{"compound": "8-formula-unit perovskite SrHfO₃ cell containing 2 Ta in place of Hf and 1 vacant Sr site", "system": "lowest-energy config. found, stress = 0, SG P1, pseudocubic a ≤ b ≤ c, single domain, 0 K, const. strain", "method": "DFT-LDA", "remark": "the same calculation in r2SCAN+rVV10 missed its lab check; the cell is polar, so this may be a frozen ferroelectric's response", "lowest principal static permittivity": 30.0, "middle principal static permittivity": 34.3, "highest principal static permittivity": 37.2}
{"compound": "clean (001) surface of C54-type TiSi₂", "system": "reaction MoO2(acac)2 → MoO(acac)2* + O* (with further changes of bonds; MoO2(acac)2 = bis(acetylacetonato)dioxomolybdenum), supercell area of 1.57 nm²", "method": "r2SCAN+rVV10", "remark": "this method missed its lab check on barriers; a higher saddle may lie on the way; other bonds change too; the slab has a lower form", "transition-state energy (relative to the separated reactants) [eV]": -5.74, "largest barrier from a minimum on the path itself [eV]": 0.04}